formula & symmetry & case & method & result \\
\hline
Zn₃Y₂Mg & P3̄m1 & - & HSE06 & D(E) averaged from about 0.4 eV below to about 0.4 eV above EF 0.419 states/eV per atom \\
AgCu2GaS4 & Pmn21 & Zn substituting for Ga, 1 in 4 & SG4 & D(E) averaged from about 0.4 eV below to about 0.4 eV above EF 0.678 states/eV per atom \\
WSr₂O₄ & Fmmm & - & TM & D(E) averaged from about 0.4 eV below to about 0.4 eV above EF 0.352 states/eV per atom \\
Pd₃Co & P4/mmm & Pt_Pd (next to 12 Pd), on 1 of 24 sublattice sites & HSE12s & D(E) averaged from about 0.4 eV below to about 0.4 eV above EF 0.308 states/eV per atom; spin polarization around the Fermi energy -24.71 %; total magnetization of the cell 25.81 Bohr magnetons; highest spin magnetic moment among all atomic sites 2.589 Bohr magnetons \\